## PbSbSeSF in C2/m, no. 12
HSE06+D3 results
theoretical Eg (direct): 1.45 eV
theoretical SOC-corrected band gap: 1.24 eV
ρ: 6.67 g/cm3
energy relative to the most stable decomposition products: 32 meV/atom